Computed values

polar Pca2_1 Hf0.5Zr0.5O2(001) slab between the (110) faces of two tungsten electrodes shorted together, 8 cation planes thick, ordered alloy, bcc W strained to fit the film, abrupt single-domain model, polarization relative to cubic fluorite, Ru replacing the metal in the top electrode's first plane, P pointing away from the top interface by r2SCAN+rVV10 (remark: not checked against measurements) => out-of-plane internal field E_int in the film (positive if parallel to the polarization) 0.5 MV/cm
a shorted capacitor of polar (Pca21) HfO2 (001) between B-ended ZrB2(0001) electrodes, 8 cation planes thick, AlB2-type ZrB2 strained to fit the film, abrupt single-domain model, polarization counted from cubic fluorite by PBEsol on r2SCAN+rVV10 geometries (remark: not checked against measurements) => out-of-plane internal field E_int in the film (positive if parallel to the polarization) 6.2 MV/cm
a shorted capacitor of wurtzite Al0.86Sc0.14N (0001) between Ti(0001) electrodes, 8 cation planes thick, ordered alloy with zigzag chains of the rarer cation, hcp Ti strained to fit the film, single domain by LDA on r2SCAN+rVV10 geometries (remark: not checked against measurements; an interface reacted) => out-of-plane internal field E_int in the film (positive if parallel to the polarization) 5.5 MV/cm
a shorted capacitor of polar (Pca21) ZrO2 (001) on Ti-ended TiN(111) and under Mo(110), 8 cation planes thick, rock-salt TiN and bcc Mo strained to fit the film, abrupt single-domain model, polarization counted from cubic fluorite, polarized away from the top interface by r2SCAN+rVV10 (remark: not checked against measurements; a band edge is near the Fermi level in r2SCAN+rVV10, so carriers may spill into the film) => out-of-plane internal field E_int in the film (positive if parallel to the polarization) -6.3 MV/cm
(001)-oriented polar orthorhombic Hf0.5Zr0.5O2 (space group Pca2_1) between short-circuited oxygen-terminated RuO2(100) electrodes, 8 cation planes thick, ordered alloy, rutile RuO2 strained to fit the film, abrupt single-domain model, polarization counted from cubic fluorite, with 1/2 O removed for each outermost cation at its top interface, polarized away from the top interface by r2SCAN+rVV10 (remark: not checked against measurements; sensitive to spin) => out-of-plane internal field E_int in the film (positive if parallel to the polarization) -2.1 MV/cm
MFM capacitor at 0 V (ferroelectric: Pca21 HfO2 (111), both electrodes: V (111)), 6 cation monolayers, bcc vanadium epitaxially strained to the film, atomically sharp interfaces, single domain, P measured from cubic fluorite by PBEsol on r2SCAN+rVV10 geometries (remark: not checked against measurements; an electrode reconstructed) => out-of-plane internal field E_int in the film (positive if parallel to the polarization) 1.0 MV/cm
a shorted capacitor of polar (Pca21) ZrO2 (001) between W(110) electrodes, 8 cation planes thick, bcc W strained to fit the film, abrupt single-domain model, polarization counted from cubic fluorite, with 1/2 N added for each outermost cation at its top interface, polarized away from the top interface by r2SCAN+rVV10 (remark: not checked against measurements) => out-of-plane internal field E_int in the film (positive if parallel to the polarization) 2.3 MV/cm
a shorted capacitor of wurtzite Ga0.67Sc0.33N (0001) between C-ended TaC(111) electrodes, 8 cation planes thick, ordered alloy with zigzag chains of the rarer cation, rock-salt TaC strained to fit the film, abrupt single-domain model by RPBE on r2SCAN+rVV10 geometries (remark: not checked against measurements) => out-of-plane internal field E_int in the film (positive if parallel to the polarization) 1.6 MV/cm
a shorted capacitor of tetragonal (P4mm) KNbO3 (001) between VN(001) electrodes, 16 cation planes thick, ending in NbO2 below and KO above, rock-salt VN strained to fit the film, started as one domain, polarized toward the top interface, polarity named as it started by r2SCAN+rVV10 (remark: not checked against measurements; the film split into two opposed domains, so its polarization and field are only means; carriers spilled into the film in r2SCAN+rVV10, so barriers and fields reflect a pinned band edge, not the interface; rough, as the potential in the film isn't linear) => out-of-plane internal field E_int in the film (positive if parallel to the polarization) -1.2 MV/cm
polar Pca2_1 Hf0.5Zr0.5O2(001) slab between the (110) faces of two molybdenum electrodes shorted together, 8 cation planes thick, ordered alloy, bcc Mo strained to fit the film, abrupt single-domain model, polarization counted from cubic fluorite, with 1/2 O removed for each outermost cation at its top interface, polarized toward the top interface by TASK on r2SCAN+rVV10 geometries (remark: not checked against measurements) => out-of-plane internal field E_int in the film (positive if parallel to the polarization) -3.2 MV/cm
a shorted capacitor of wurtzite Al0.67Sc0.33N (0001) between Ti-ended TiN(111) electrodes, 8 cation planes thick, ordered alloy with zigzag chains of the rarer cation, rock-salt TiN strained to fit the film, single domain, with Al in place of the metal of the electrode's first plane at its top interface, polarized toward the top interface by r2SCAN+rVV10 (remark: not checked against measurements; the electrode is strained by up to 5.6%) => out-of-plane internal field E_int in the film (positive if parallel to the polarization) 5.6 MV/cm
a shorted capacitor of wurtzite Al0.67Sc0.33N (0001) between Ru(0001) electrodes, 8 cation planes thick, ordered alloy with zigzag chains of the rarer cation, hcp Ru strained to fit the film, abrupt single-domain model, with 1/3 N added for each outermost cation at its top interface, polarized away from the top interface by PBEsol on r2SCAN+rVV10 geometries (remark: not checked against measurements) => out-of-plane internal field E_int in the film (positive if parallel to the polarization) -1.4 MV/cm
polar Pca2_1 Hf0.5Zr0.5O2(001) slab between the (111) faces of two copper electrodes shorted together, 8 cation layers thick, ordered alloy, fcc Cu strained to match the film, abrupt interfaces, single domain, polarization relative to cubic fluorite by PBEsol on r2SCAN+rVV10 geometries (remark: not checked against measurements) => out-of-plane internal field E_int in the film (positive if parallel to the polarization) 4.7 MV/cm
(001)-oriented polar orthorhombic ZrO2 (space group Pca2_1) between short-circuited titanium-terminated TiB2(0001) electrodes, sharp-interface monodomain model, 8 cation planes, TiB2 (AlB2 prototype) strained to the film's in-plane cell, cubic fluorite reference for P by LDA on r2SCAN+rVV10 geometries (remark: not checked against measurements; the film became distorted at an interface) => out-of-plane internal field E_int in the film (positive if parallel to the polarization) -1.8 MV/cm
(001)-oriented polar orthorhombic Hf0.5Zr0.5O2 (space group Pca2_1) between short-circuited tantalum-terminated TaN(111) electrodes, 8 cation planes thick, ordered alloy, rock-salt TaN strained to fit the film, abrupt single-domain model, polarization counted from cubic fluorite, with 1 O removed for each outermost cation at its top interface, polarized away from the top interface by TASK on r2SCAN+rVV10 geometries (remark: not checked against measurements) => out-of-plane internal field E_int in the film (positive if parallel to the polarization) 1.9 MV/cm
a shorted capacitor of polar (Pca21) Hf0.5Zr0.5O2 (111) between Ru(0001) electrodes, 6 cation planes thick, ordered alloy, hcp Ru strained to fit the film, abrupt single-domain model, polarization counted from cubic fluorite, with Hf in place of all the outermost cations at its top interface, polarized toward the top interface by LDA on r2SCAN+rVV10 geometries (remark: not checked against measurements) => out-of-plane internal field E_int in the film (positive if parallel to the polarization) 0.6 MV/cm